Simulation summary

compound & symmetry & system & functional & result & experiment \\
\hline
4H-SiC & #186 & (F(C)–v(C)) defect complex, kk configuration on C sites, total magnetic moment 0 μ_B for q = +3 and 1 μ_B for q = +2, metastable configuration for q = +3 & DD-r²SCAN & triple donor level (3+/2+) above E_v 1.01 eV; triple donor level (3+/2+) below E_c 2.50 eV & - \\
GaAs & - & Ag(Ga) center, ground-state configuration in each charge state & DD-r²SCAN & acceptor level (0/-) above E_v 0.31 eV; pressure derivative of the (0/-1) level position above the valence-band maximum 2 meV/GPa; pressure coefficient of E_C − ε(0/-1) 112 meV/GPa & GaAs (F-43m): defect level above the valence band 0.238 eV (for Ag, acceptor, substitutional on Ga site, luminescence) \\